Simulation summary

According to r²SCAN, Sn2Cu2Pb6Se9 [R-3m] has a computed band gap of 0.06 eV.

At the HSE level, AuTlTe3 [C2/c] shows a computed band gap of 1.02 eV.

At the HSE level, Cd4Zr2O [P-3m1] shows a computed band gap of 0.00 eV.

When RuP4 (P-1) is measured, the band gap is 0.64 eV (h, triclinic, powder, 400 to 550 K, thermal gap, twice the resistivity activation energy, resistivity vs temperature). According to DD-r²SCANH with spin-orbit coupling, beta-RuP4 has a computed band gap of 1.66 eV.

According to r²SCAN+rVV10, AlHSe [P-6m2] has a computed band gap of 0.47 eV.

At the HSE level, Ru5Zn2Se10S2 [Pca21] shows a computed band gap of 1.27 eV.

According to r²SCAN+rVV10, Nb4Se [P42/m] has a computed band gap of 0.00 eV.

At the HSE level, Dy(OH)3 [P63/m] (remark: 4f levels left out) shows a computed band gap of 5.94 eV.

At the HSE level, Au2AsS2 [P-1] shows a computed band gap of 1.32 eV.

According to GGA-PBE, Lu4Pt3Ge2 [P-62m] has a computed band gap of 0.00 eV.

According to GGA-PBE, HfSi2C3 [R3m] has a computed band gap of 0.56 eV.

At the r²SCAN+rVV10 level, TaCsS3 [P63/mmc] shows a computed band gap of 0.00 eV.

According to r²SCAN+rVV10, YBiTe3 [R3m] has a computed band gap of 1.26 eV.

According to r²SCANh, Ba2GaNbO6 [P63/mmc] has a computed band gap of 3.26 eV.

At the r²SCAN level, CoZrAs [R3m] shows a computed band gap of 0.33 eV.

According to HSE, black orthorhombic PbCsI3 has a computed band gap of 3.23 eV.

At the HSE level, CuK4F5 [R-3m] shows a computed band gap of 4.23 eV.

Measurements on GeO2 (rutile, P42/mnm) find a band gap of 4.6 eV. At the HSE level, GeO2 [P-6m2] shows a computed band gap of 1.25 eV.

According to HSE, RhMgCaH5 [Imm2] has a computed band gap of 1.35 eV.

According to HSE, Cu3CsI4 [P2] has a computed band gap of 3.32 eV.

According to r²SCAN, SnCs2Se3 [C2/m] has a computed band gap of 2.25 eV.

According to HSE, AlGa2CuO5 [P-6m2] has a computed band gap of 2.74 eV.

In experiments on SrS (rock salt, Fm-3m), the band gap is 4.3 eV (indirect). At the HSE level, B2 SrS shows a computed band gap of 2.70 eV.

According to r²SCAN, Th2PbO4F2 [P-3m1] has a computed band gap of 4.13 eV.

According to HSE, Zn4KAs3 [P4/mmm] has a computed band gap of 0.80 eV.

At the r²SCAN level, NiCeSi [I41md] shows a computed band gap of 0.00 eV.

At the HSE level, Li3Al3O2C4N8 [P-3m1] shows a computed band gap of 4.78 eV.

According to r²SCAN+rVV10, SnNa2Se3 [Cc] has a computed band gap of 1.63 eV.

At the an optimally tuned hybrid with PBEsol's permittivity level, AgHoSe2 [P3m1] (permittivity: PBEsol) (remark: 4f levels left out) shows a computed band gap of 3.03 eV.

As measured, Sb2O3 (senarmontite, Fd-3m) has a band gap of 4.2 eV. According to GGA-PBE, Sb2O3 [P3221] has a computed band gap of 1.68 eV.

At the HSE06 with spin-orbit coupling level, Ta2I7Br [Cm] shows a computed band gap of 0.88 eV.

According to r²SCAN, Rb2U2O7 [C2/m] has a computed band gap of 1.91 eV.